r²SCAN predicts that Hf3Al2 (P42/mnm) has an ε′(633 nm) of -0.42 and an absorptive part ε_2 of the complex permittivity for 633 nm light of 14.

r2SCAN+rVV10 gives KLiScCl5 (C2/c) an energy separation between the two highest valence bands of 0.01 eV.

r2SCAN shifted to the HSE06 gap predicts that N-Nb2O5 (C2/m) has a n(589 nm) at 21° from c of 2.21, a principal refractive index at 589 nm (56° from a) of 2.22 and a refractive index along the b axis at 589 nm of 2.26. When Nb2O5 (B, C2/c) is measured, the refractive index is 2.64 (at 632.8 nm).

r²SCAN gives ScTaFeRu (P4mm) an abs(m_spin) on Ta (SOC) of 0.17 Bohr magnetons and an abs(m_spin) on Fe (SOC) of 1.13 Bohr magnetons.

r²SCAN gives Sr2Ni6B (Fm-3m) a shortest Ni–B bond length of 2.06 Å and a shortest Sr–Ni bond length of 2.81 Å.

HSE06 predicts that Ac2PuN4 (I4/mmm) has a computed bandgap energy of 0.67 eV.

r2SCAN+U predicts that FeF2 (C2/m) has a valence band effective density of states N_v at 300 K of 3.6e+21 cm⁻³, an energy separation to the next valence band of the same spin of 0.00 eV and a splitting between the highest spin-up and highest spin-down valence states of 0.12 eV.

r²SCAN gives Sc5GeO5 (C2/m) an enthalpy of formation of -2.71 eV per atom.

r²SCAN predicts that Ba3Zn4In2 (C2/m) has an unscreened Drude plasma energy of 2.58 eV, a lowest unscreened intraband plasma energy over electric-field directions of 1.78 eV, a lowest-energy plasmon of 9.54 eV, a quasi-static Q_LSPR (−ε_1/ε_2) at 633 nm of 0.50, a solar absorptance of an opaque sample of 42 % and a visible light transmittance of a 10 nm film of 38 %.

r²SCAN gives Sr2RhAuC (P4/mmm) a volume-normalized absorption cross section of a small nanosphere in water (400–700 nm) of 27 μm²/μm³ and a volume-normalized absorption cross section of a small nanosphere in water (700–1350 nm) of 6.7 μm²/μm³.

r2SCAN+rVV10 gives TlBrF (Pm) a distance to the convex hull of 24 meV per atom, an atomisation energy per atom of 2.94 eV per atom, a mass density of 6.83 g/cc and a spin-orbit-corrected formation energy per atom of -1.315 eV per atom.

r²SCAN predicts that Sc2Co3Cu (R-3m) has an enthalpy of formation of -0.27 eV per atom.

r²SCAN predicts that VPd12Ga3 (P4/mmm) has a shortest Pd–Ga bond length of 2.69 Å, a Pd–Pd nearest-neighbor distance of 2.71 Å and a shortest V–Pd bond length of 2.71 Å.

r²SCAN predicts that Au6In2Sb (P-3m1) has a V_zz(In) of 16.3 ×10²¹ V/m², an EFG asymmetry (In) of 0.00, an In NQCC (absolute value) of 304 MHz and a highest NQR transition frequency for In of 50.7 MHz.

r²SCAN predicts that the 119Sn Mössbauer effect in Y6SnGe2S3 (C2/m) has a Sn Mössbauer shift δ (w.r.t. CaSnO3 or SnO2) of 1.99 mm/s, a ΔE_Q(Sn) of -0.87 mm/s, a V_zz(Sn) of 10.2 ×10²¹ V/m² and an EFG asymmetry (Sn) of 0.43.

r²SCAN predicts that Ti4VGa3 (I4/mmm) (remark: metallic, and in good metals electrons carry most of the heat) has a B/G of 2.40, a longitudinal sound velocity of 5.89 km/s, a transverse speed of sound of 3.05 km/s, an average speed of sound of 3.41 km/s, a Debye temperature of 409 K and a lower limit of lattice thermal conductivity of 1.1 W/mK.